Computed values

When 1:2 ordered perovskite barium magnesium tantalum oxide is calculated with r²SCAN, the density ρ is 7.61 g cm⁻³, the ΔE vs. competing phases is -69 meV atom⁻¹ and the cohesive energy Ec is 6.60 eV/atom. Measurements on Ba3MgTa2O9 (P-3m1) find a density of 7.636 g/cm³ (1:2 ordered hexagonal perovskite, theoretical density from lattice parameters).
When Cu1 Hg1 S1 Sb1 Se2 in Cmc21, no. 36 is calculated with r2SCAN+rVV10, the density ρ is 6.54 g cm⁻³, the ΔE vs. competing phases is 98 meV atom⁻¹ and the cohesive energy Ec is 2.88 eV/atom.
When Ir1 O6 Sr2 V1 in Fm-3m, no. 225 is calculated with r²SCAN, the density ρ is 7.28 g cm⁻³, the ΔE vs. competing phases is 110 meV atom⁻¹ and the cohesive energy Ec is 5.70 eV/atom.
We ran r2SCAN+rVV10 on KSrCl3 in R-3 and found that its density ρ is 2.35 g cm⁻³, its ΔE vs. competing phases is 56 meV atom⁻¹ and its cohesive energy Ec is 3.99 eV/atom.
When Co1 Ni1 Si1 in P63/mmc, no. 194 is calculated with r²SCAN, the density ρ is 7.55 g cm⁻³ and the DOS at the Fermi level is 0.41 per eV per atom.
We ran r2SCAN+rVV10 on Cu1 F2 O2 Si1 in Cmcm, no. 63 and found that its density ρ is 3.84 g cm⁻³, its ΔE vs. competing phases is 10 meV atom⁻¹ and its cohesive energy Ec is 5.18 eV/atom.
We ran r²SCAN on Zr2Al in I41/amd and found that its density ρ is 5.67 g cm⁻³, its ΔE vs. competing phases is 64 meV atom⁻¹, its cohesive energy Ec is 5.33 eV/atom and its DOS at the Fermi level is 0.99 per eV per atom. In experiments on Zr2Al (phase not stated), the density is 5.654 g/cm³ (X-ray density).
When ScC2O4Cl3 in C2/m is calculated with r2SCAN+rVV10, the density ρ is 2.07 g cm⁻³, the ΔE vs. competing phases is 76 meV atom⁻¹ and the cohesive energy Ec is 5.26 eV/atom.
We ran r2SCAN+D4 on Al2 Bi3 Br7 I2 Te3 in Cm, no. 8 (treated as non-magnetic) and found that its density ρ is 4.92 g cm⁻³.
We ran GGA-PBEsol on F6 Mn2 Ni1 in P-421m, no. 113 and found that its density ρ is 4.28 g cm⁻³.
We ran r²SCAN on Fe1 Hf1 P1 in Pnma, no. 62 (treated as non-magnetic) and found that its density ρ is 10.95 g cm⁻³, its cohesive energy Ec is 5.73 eV/atom and its DOS at the Fermi level is 0.72 per eV per atom.
We ran DFT-LDA on B2 Ir1 Pt2 in R-3m, no. 166 and found that its density ρ is 17.21 g cm⁻³ and its DOS at the Fermi level is 0.43 per eV per atom.
When Fe1 Li2 O3 in Fdd2, no. 43 is calculated with r²SCAN, the density ρ is 3.90 g cm⁻³, the ΔE vs. competing phases is 10 meV atom⁻¹ and the cohesive energy Ec is 4.61 eV/atom.
We ran r²SCAN on Ge1 Ni3 P2 in Cmc21, no. 36 and found that its density ρ is 6.75 g cm⁻³, its ΔE vs. competing phases is 31 meV atom⁻¹, its cohesive energy Ec is 4.49 eV/atom and its DOS at the Fermi level is 0.36 per eV per atom.
When ordered Ba0.5Ca0.5Te in R-3m, no. 166 is calculated with GGA-PBE, the density ρ is 4.72 g cm⁻³, the ΔE vs. competing phases is 23 meV atom⁻¹ and the cohesive energy Ec is 3.87 eV/atom.
We ran r2SCAN+rVV10 on Cl2 I4 Pt1 Rb2 in I4/mmm, no. 139 and found that its density ρ is 4.97 g cm⁻³, its ΔE vs. competing phases is 23 meV atom⁻¹ and its cohesive energy Ec is 2.90 eV/atom.
When Fe1 P1 Zr1 in Pnma, no. 62 is calculated with r²SCAN, the density ρ is 6.77 g cm⁻³, the ΔE vs. competing phases is 22 meV atom⁻¹, the cohesive energy Ec is 5.60 eV/atom and the DOS at the Fermi level is 0.41 per eV per atom.
When Gd1 Ge4 Ru4 Sb2 in I-42m, no. 121 is calculated with r²SCAN, the density ρ is 8.89 g cm⁻³, the ΔE vs. competing phases is 61 meV atom⁻¹, the cohesive energy Ec is 4.95 eV/atom and the DOS at the Fermi level is 0.42 per eV per atom.
We ran r²SCAN on Cu2 Ge3 Mn4 Ni7 in Cm, no. 8 and found that its density ρ is 8.47 g cm⁻³, its cohesive energy Ec is 4.29 eV/atom and its DOS at the Fermi level is 0.375 per eV per atom.
We ran PBE+U on Cr2 O8 V1 W1 in C2/m, no. 12 and found that its density ρ is 6.11 g cm⁻³.
We ran GGA-PBEsol on alpha-NaMnO2 in C2/m and found that its density ρ is 4.28 g cm⁻³. As measured, NaMnO2 (β, Pmmn) has a density of 4.2 g/cm³.
When As2 Pd6 Se11 in P1, no. 1 is calculated with r²SCAN, the density ρ is 5.62 g cm⁻³ and the cohesive energy Ec is 3.35 eV/atom.
When NaRaAs in P-62m is calculated with r2SCAN+rVV10, the density ρ is 5.63 g cm⁻³, the ΔE vs. competing phases is -63 meV atom⁻¹ and the cohesive energy Ec is 2.93 eV/atom.
When perovskite rubidium trifluoromanganate is calculated with r2SCAN+rVV10, the density ρ is 4.39 g cm⁻³, the ΔE vs. competing phases is -30 meV atom⁻¹ and the cohesive energy Ec is 4.43 eV/atom. As measured, RbMnF3 (Pm-3m) has a density of 4.32 g/cm³ (perovskite).